First-principles data

Calculations on Si3H8(ad) → SiH3SiHSiH3(ad) + H(ad) on Co/Si-terminated CoSi(100) precovered with PF3 at 4.3 × 10¹⁴ cm⁻² (lateral cell area: 1.17 nm²) with rev-vdW-DF2 (remark: further bonds break past the saddle) yield a Si-H distance in the transition state (breaking bond) of 1.86 Å, a magnitude of the transition state's imaginary frequency (rigid slab) of 752 cm-1, a net Bader charge on the adsorbate in the transition state of -0.05 e and a zero-point correction to the forward barrier of -0.04 eV.
Calculations on ligand loss from adsorbed Al(N(CH3)2) yielding one Al adatom and adsorbed N(CH3)2 on Al-terminated NiAl(100) with r2SCAN+rVV10//rev-vdW-DF2 (remark: the same calculation in rev-vdW-DF2 missed its lab check) yield an activation barrier from the adsorbed reactant of 0.95 eV.
With binary-encounter-Bethe (BEB) theory on G0W0 levels//ωB97X-D3(BJ), we obtain for gaseous LuI2 (name: lutetium diiodide) (remark: not checked against measurements) a total electron-impact ionization cross section at 8 eV of 0.109 Å², a total electron-impact ionization cross section at 10 eV of 0.420 Å², a total electron-impact ionization cross section at 12 eV of 2.54 Å², a total electron-impact ionization cross section at 15 eV of 5.74 Å², a total electron-impact ionization cross section at 20 eV of 9.52 Å² and a total electron-impact ionization cross section at 30 eV of 13.7 Å².
With r2SCAN meta-GGA, we obtain for S on Ge's site next to interstitial O in diamond-cubic Ge (Fd-3m) (at the measured lattice, charge +2, Cs symmetry, local vibrational mode: the 2nd highest of 3) a harmonic wavenumber of 459 cm-1, a harmonic wavenumber (64-site cell, one k-point) of 448 cm-1 and a harmonic wavenumber (¹⁸O in place of ¹⁶O at the defect's O) of 444 cm-1.
Calculations on Ru(C2H5)Cp(CO)2* → Ru(CH3CH)Cp(CO)2* + H* on Ru(0001) precovered with 7.5 NH per nm² (lateral cell area: 1.59 nm²) with harmonic transition-state theory on optB88-vdW//rev-vdW-DF2 (remark: the same calculation in rev-vdW-DF2 missed its lab check on clean surfaces' barriers; the layer has a lower arrangement that the search missed; only an estimate, as no saddle converged; may be too fast, as any rise to the separated fragments isn't counted) yield a log10 of the forward rate constant in s⁻¹ (200 °C) of 5.7, a log10 of the forward rate constant in s⁻¹ (300 °C) of 6.9, a log10 of the forward rate constant in s⁻¹ (400 °C) of 7.8 and a log10 of the reaction probability per collision from the gas (300 °C, if the layer doesn't block it) of 0.0.
With HSE06 hybrid DFT, we obtain for polar orthorhombic Hf0.5Zr0.5O2 (space group 29) with cation-site Li at 6.25% and compensating O vacancies on 4.69% of the O sublattice (fully relaxed, single Hf15Zr15Li2O61 SQS) (remark: not checked against measurements; the polar phase is strongly distorted) a Hill bulk modulus of 185 GPa and a Hill shear modulus of 84 GPa.
Calculations on an In atom (bonded to 5 O and 1 H; to 5 O without the defect; 2.15 Å from the defect) at an O vacancy with one H 2.0 Å away (charge -1; as H on metal; the missing O was bonded to 1 In and 3 Zn; the metals nearest to the vacant site are In at 1.6 Å, Zn at 1.9 Å, Zn at 2.1 Å, Zn at 2.6 Å and Zn at 3.3 Å) in amorphous In-Zn oxide (In:Zn = 1:1) with r2SCAN meta-GGA (remark: not checked against measurements; a learned potential made the glass; it may ionize in a larger cell; metals trap two of the electrons, and in HSE06 such forms are almost never as stable as charge +1; without the cell's charged background, about 0.2 eV higher per unit of positive charge; with the core hole its sign may differ) yield an initial-state In 1s binding-energy shift (relative to its element's mean in the defect-free film) of 0.21 eV and an initial-state In 1s binding-energy shift (relative to the same atom without the defect) of -0.17 eV.
With B3LYP-D4/C-PCM, we obtain for the first transition state in the aqueous cleavage of the Si-N bond of SiF3-NHSi(NH2)3 (a cluster model of silicon nitride) by acid hydrolysis with H3O⁺ (3 further explicit waters, etchant at 1 mol/L, associative path; at this point: Si-O forms) a Si-N distance (bond to the leaving group) of 1.671 Å, a magnitude of the imaginary frequency of 74 cm-1, a Si-O distance (forming bond) of 3.004 Å and an angle between the forming bond and the bond to the leaving group of 70 degrees.